Calculated properties

NbMoW2 in P4/mmm / DFT-LDA (remark: doubtful: it includes the strain energy of another functional's geometry) / energy of mixing from NbW3 and NbMo3 in the P4/mmm structure: 12.02 meV/atom